Computed values

## freestanding (101)-oriented Hf0.5Zr0.5O2 thin film 8 cation layers thick, cut from the ferroelectric orthorhombic Pca2_1 phase, P along c, Hf and Zr in alternate planes, biaxial strain +1.5%, 1 OH⁻ on the positive polar surface and 1 H⁺ on the negative polar surface per 38 Å² cell
one-shot HSE06 on r2SCAN+rVV10 orbitals and geometries results
remark: this method missed its lab check; sensitive to the arrangement of H; the k-mesh can miss a band edge
IE from the bulk valence band edge (P⁺ face): 8.18 eV
ionisation potential from the bulk valence band maximum at the negatively polarised face: 6.65 eV